DFT results

* EuZnSi [P63/mmc]: r²SCAN density of states within about 0.2 eV of the Fermi level 1.290 states/eV per atom, spin polarisation near the Fermi level 95.79 %, largest spin moment on one atom 6.857 μB
* SrCaAu2Zn [Imm2], -1% uniaxial strain along [001]: PET-MAD-S 1.6 (machine-learned potential) lowest optical phonon at the zone centre (negative if imaginary) 54.89 cm⁻¹
* Ba2Ag3Ga [Pmm2]: PET-OMat-S (machine-learned potential) (remark: without LO-TO splitting) highest zone-center phonon 140 cm-1
* P4SeS [P-1]: M08-HX theoretical band gap 2.39 eV
* TaNb3RuN5 [P3m1]: GGA-PBEsol lowest optical phonon at the zone centre (negative if imaginary) -180.9 cm⁻¹
* GeSb2S2Te2 [R3m]: optB88-vdW volume 28.7 Å³/atom
* HfNb2C2N [P3m1]: r²SCAN volume 11.5 Å³/atom
* Sr3SSe2 [P-3m1]: r2SCAN+D3(BJ) static dielectric constant 10.2